Computed values

aluminum orthophosphate [#4] by HSE06 with spin-orbit coupling → share of Rashba's pattern in the conduction edge's spins in HSE06 0.00 %
Ca8YBiS4F14 [P4mm] by HSE06 with spin-orbit coupling → share of Rashba's pattern in the conduction edge's spins in HSE06 8 %, share of the conduction edge's spins on one axis in HSE06 77 %, overall share of the conduction edge's spins on one axis in HSE06 50 %, valley splitting of the valence edge in HSE06 0.000 meV, excess of the least direct gap over the band gap with spin-orbit coupling in HSE06 0.00 eV